DFT results

1. SiO₂(101) (α-cristobalite, 4.9 single silanols/nm²), band of the antisymmetric N-C stretch of CH3 bonded to N (mixed with the rock of CH3 bonded to N; one mode per cell) at the reacting site before the step O-Hf(C5H5)(NMe2)(OH)* + H2O → O-Hf(C5H5)(OH)2* + HNMe2 (earlier: HfCp(NMe2)3 binds at O-H and loses NMe2 as HNMe2, then H2O replaces the grafted group's NMe2 with OH, releasing HNMe2), simulation cell of 1.6 nm²: PBEsol (remark: not checked against measurements) infrared intensity per cell for polarization perpendicular to the surface 3.5 km/mol